First-principles data

bare Ru(0001) versus α-cristobalite SiO2(101) with 4.9 Si-H per nm², initial uptake of tricarbonyl(trimethylenemethane)ruthenium with no inhibitor, precursor partial pressure 10 Pa; transition-state theory on r2SCAN+rVV10 (no better than guessing on published processes) (remark: this method missed its lab check on sticking probabilities; first steps on ideal surfaces, not a film's selectivity; this approach missed its lab check on selectivity; uptake on H-terminated cristobalite may be too high; uptake on Ru(0001) may be too high); log10 of the uptake rate on Ru(0001) over that on H-terminated cristobalite (150 °C) 21.7; log10 of the uptake rate on Ru(0001) over that on H-terminated cristobalite (250 °C) 18.1; log10 of the uptake rate on Ru(0001) over that on H-terminated cristobalite (350 °C) 15.7
reaction Mo(N(CH3)2)* + H* → Mo* + HN(CH3)2* on Si-terminated Mo5Si3(110); harmonic transition-state theory on r2SCAN+rVV10//rev-vdW-DF2 (remark: the same calculation in rev-vdW-DF2 missed its lab check on barriers; only an estimate, as no saddle converged); lg(kf/s⁻¹) at 200 °C, site-normalised, unit coverages -5.7; lg(kf/s⁻¹) at 300 °C, site-normalised, unit coverages -2.4; lg(kf/s⁻¹) at 400 °C, site-normalised, unit coverages 0.0; log10(k_rev/s⁻¹) at 300 °C, per site at unit coverages 10.5
gas-phase reaction Al(CH3)3 + SiCl(OSiH3)3 → Al(CH3)2Cl + Si(CH3)(OSiH3)3, second reactant: a molecular model of a chloride; surface modeled: silica; ωB97X-D3(BJ); new Al–Cl bond length in the first product 2.11 angstrom; Mayer bond index for the Al-Cl bond formed in the first product 1.14; net atomic charge of Al in the first product by Hirshfeld partitioning 0.58 e; Si-C distance (new bond, second product) 1.84 angstrom; Si–C Mayer bond order in the second product (new bond) 1.22; partial atomic charge (Hirshfeld) of the reaction-center Si in product 2 0.57 e
gaseous CH2FI, name: fluoroiodomethane; binary-encounter-Bethe (BEB) theory on Hartree-Fock orbitals with an ωB97M-V threshold (remark: not checked against measurements); total cross section for ionization by electron impact at 70 eV 8.29 Å²; total cross section for ionization by electron impact at 100 eV 7.96 Å²; total cross section for ionization by electron impact at 200 eV 6.24 Å²; total cross section for ionization by electron impact at 500 eV 3.66 Å²; total cross section for ionization by electron impact at 1000 eV 2.22 Å²
w-GaN:(Mg,O) with Mg substituting 4.17% of cations and O substituting 4.17% of anions, fully relaxed Ga46Mg2N46O2 supercell, one special quasi-random structure; r2SCAN (remark: not checked against measurements); kt^2 1.6 %
AlMe3 adsorbed on bare amorphous HfO2, undissociated, 0.84 molecules/nm²; r2SCAN+rVV10 (remark: one small patch, and a learned potential made the glass); d_min(C_ads-Hf_surf) 2.43 angstrom; d_min(H_ads-Hf_surf) 2.22 angstrom; d_min(Al_ads-O_surf) 1.80 angstrom; largest change in aluminum-carbon bond length on adsorption 0.163 angstrom; largest change in carbon-hydrogen bond length on adsorption 0.013 angstrom
the reaction Hf(HN(CH3)2)(N(CH3)2)(NH)* → Hf(N(CH3)2)(NH)* + HN(CH3)2* on Hf/N-terminated HfN(100); harmonic transition-state theory on r2SCAN+rVV10//rev-vdW-DF2 (remark: the same calculation in rev-vdW-DF2 missed its lab check on barriers; the program warned about an electronic state); base-10 logarithm of the forward reaction rate constant in s⁻¹ at 200 °C 4.4; base-10 logarithm of the forward reaction rate constant in s⁻¹ at 300 °C 6.0; base-10 logarithm of the forward reaction rate constant in s⁻¹ at 400 °C 7.1; log10(k_rev/s⁻¹) at 300 °C, per site at unit coverages 5.5
gas-phase ionizing electron–AlH2(CF3) collision yielding H + AlH(CF3)⁺ + 2e with the ion in a rearranged structure; CCSD(T)//ωB97X-D3(BJ) (remark: not checked against measurements); thermochemical threshold at 0 K 9.65 eV
GaAs (space group F-43m), Si on As's site at the As core of the Frank partial of vacancy type, Burgers vector 1/3⟨111⟩, line along ⟨110⟩, fault plane (111), lowest core structure found, one defect per 16.0 Å of line; r2SCAN; shortest interatomic distance from Si in the bulk crystal (charge state -1) 2.37 angstrom; Löwdin charge of Si in the bulk, charge state -1 -0.07 e
gas-phase reaction Te(SiH3)2 → Te(SiH3) + SiH3; a collision-limit estimate on r2SCAN-D4//PBE0-D3(BJ) (remark: not checked against measurements; spin-orbit coupling is treated only roughly); log10 of the upper limit to the high-pressure-limit rate constant (s⁻¹) at 200 °C -9.7; log10 of the upper limit to the high-pressure-limit rate constant (s⁻¹) at 300 °C -4.9; log10 of the upper limit to the high-pressure-limit rate constant (s⁻¹) at 400 °C -1.5
stepped silicon (001)-(2×1) surface, rebonded SB edge structure, all other surface sites capped by H, reaction Si2H6(g) → SiH3* + SiH3* (dissociative adsorption; SiH3 goes to the Si atom and SiH3 to the Ge atom) at two neighbouring rebonded atoms at a step's foot (bare Si and bare Ge), 4.73 nm² supercell; r2SCAN+rVV10 (remark: not checked against measurements); adsorption energy before reaction (negative if bound) -0.53 eV; overall reaction energy, from the separated reactants to the product -2.52 eV
vacancy of W in free-standing monolayer WS2 (2H) under 2% biaxial compression; dielectric-dependent range-separated hybrid r2SCAN (remark: such values missed their lab check); E(2-/-) - E_VBM 2.70 eV; E_CBM - E(2-/-) 0.42 eV; (-1/-2) charge transition level relative to the vacuum level -3.66 eV